DFT results

r²SCAN+rVV10 gives a neutral Si atom on Ga's site in clean GaAs(111)B-2×2 (1.66 nm² cell) a mean length of the Si atom's bonds to the host (in the fourth atomic layer) of 2.39 Å and a mean bond length ⟨d(Si–host)⟩ for Si at a site in the 6th atomic layer of 2.38 Å.